| Formula | Space group | System | Theory | Remark | Result |
|---|---|---|---|---|---|
| RbAgH2Br4 | I222 | - | PBEsol+D3 | - | conduction-band effective mass 0.35 m0 |
| ordered PbSe<sub>0.8</sub>Te<sub>0.2</sub> | C2/m | +1.5% axial strain in the [001] direction | vdW-DF3-opt1 | - | computed direct gap E<sub>g</sub>,dir 0.456 eV |
| AgCuFr<sub>2</sub>O<sub>4</sub> | Amm2 | - | r²SCAN | without LO-TO splitting | maximum zone-center phonon frequency (no LO-TO splitting) 635 cm-1 |
| F<sub>3</sub>Li<sub>3</sub>O<sub>3</sub>W | R3 | - | r²SCAN | - | total (electronic + ionic) dielectric constant 10.0 |
| Cd2Zn3S2Se3 | R3m | +1% biaxial strain in the (11-20) plane | GGA-PBEsol | without LO-TO splitting | maximum zone-center phonon frequency (no LO-TO splitting) 316 cm-1 |
| AgNaRb<sub>2</sub>Se<sub>4</sub>Ti | C222 | - | MACE-MPA-0+D3(BJ) (machine-learned potential) | - | formation energy -1.05 eV atom⁻¹ |
| AlGe2Sb | I-42d | -0.8% biaxial strain in the (001) plane | r²SCAN | - | computed direct gap E<sub>g</sub>,dir 0.675 eV |
| B<sub>2</sub>CSe | I-42d | same cell size and shape as B<sub>2</sub>CS | r²SCAN | - | frequency of the lowest Γ-point optical mode (negative values denote imaginary frequencies) 267.3 cm-1 |